{"formula": "ordered Ta4Se0.5S0.5", "sg": "Cm, no. 8", "xc": "r2SCAN", "volume per atom [Å3/atom]": 18}
{"formula": "SbSc2SrW4", "sg": "Cmcm, no. 63", "xc": "r2SCAN", "volume per atom [Å3/atom]": 22}
{"formula": "Hf2MgN4Ti", "sg": "P4/mmm, no. 123", "xc": "r2SCAN", "volume per atom [Å3/atom]": 11}
{"formula": "B2CdIr5MgNi", "sg": "P2/m, no. 10", "xc": "HSE06", "volume per atom [Å3/atom]": 13}
{"formula": "Ac2AlGaO6", "sg": "P4/mmm, no. 123", "xc": "r2SCAN", "volume per atom [Å3/atom]": 12}
{"formula": "Ca3Li3Mg16Nd3Zn4", "sg": "R3m, no. 160", "xc": "r2SCAN", "volume per atom [Å3/atom]": 24}
{"formula": "AsSc4Te3", "sg": "Cmmm, no. 65", "xc": "r2SCAN+rVV10", "volume per atom [Å3/atom]": 24}
{"formula": "Al7Au23ILa16Si", "sg": "P1, no. 1", "xc": "r2SCAN", "volume per atom [Å3/atom]": 24}
{"formula": "O4RhV", "sg": "I41md, no. 109", "xc": "HSE06", "volume per atom [Å3/atom]": 10}
{"formula": "Ba31BrHO31", "sg": "I4mm, no. 107", "xc": "PBE0", "volume per atom [Å3/atom]": 21}
{"formula": "Au2InLa2", "sg": "P4/mbm, no. 127", "xc": "r2SCAN+rVV10", "volume per atom [Å3/atom]": 26}
{"formula": "Ag2BeS3SeSi", "sg": "Pc, no. 7", "xc": "r2SCAN+rVV10", "volume per atom [Å3/atom]": 20}
{"formula": "Al11Cu12S12Te12Tl", "sg": "P1, no. 1", "xc": "B3LYP", "volume per atom [Å3/atom]": 24}
{"formula": "Ni(HCO2)2·2H2O", "sg": "P21/c, no. 14", "xc": "r2SCAN+U", "volume per atom [Å3/atom]": 9}
{"formula": "Hg2Se4Si", "sg": "I-4, no. 82", "xc": "r2SCAN", "volume per atom [Å3/atom]": 27}
{"formula": "Ba4KO4", "sg": "I4/m, no. 87", "case": "without spin polarization", "xc": "r2SCAN", "volume per atom [Å3/atom]": 25}
{"formula": "Bi23AuAl8O48", "sg": "Pm", "xc": "r2SCANh", "volume per atom [Å3/atom]": 15}
{"formula": "K2NbO6Ta", "sg": "Amm2, no. 38", "xc": "r2SCAN", "volume per atom [Å3/atom]": 13}
{"formula": "Ba2O7Ta2", "sg": "Cmcm, no. 63", "xc": "r2SCAN+rVV10", "volume per atom [Å3/atom]": 15}
{"formula": "AuC2Ta3", "sg": "P-3m1, no. 164", "xc": "PBEsol", "volume per atom [Å3/atom]": 13}
{"formula": "As2MnO6", "sg": "P-31m, no. 162", "xc": "r2SCAN+U", "volume per atom [Å3/atom]": 10}
{"formula": "IrAsTe", "sg": "P213", "xc": "r2SCAN+rVV10", "volume per atom [Å3/atom]": 20}
{"formula": "Al2C3Y2", "sg": "R-3m, no. 166", "xc": "r2SCAN", "volume per atom [Å3/atom]": 14}
{"formula": "CaSe", "sg": "P63/mmc", "xc": "r2SCAN", "volume per atom [Å3/atom]": 26}